DFT results

## ZrAsBr, freestanding sheet, -1.2% uniaxial strain in its plane, at right angles to a shortest lattice vector
PBEsol results
strain energy Es: 1.165 meV/atom
uniaxial stress (tension positive): -0.652 N/m

## CdSnSTe (R3m)
PBE results
V/N: 26.8 Å³ per atom

## ordered AlP₀.₇₅As₀.₂₅ (Amm2, orthorhombic)
MACE-MPA-0 (machine-learned potential) results
Debye temperature (elastic): 476.7 K

## BaGa₂H₂ (P3̄m1, trigonal), +3% uniaxial strain along [0001]
PET-MAD-S 1.6 (machine-learned potential) results
minimum optical phonon frequency ω_min at the Γ point (imaginary modes negative): 94.08 cm^-1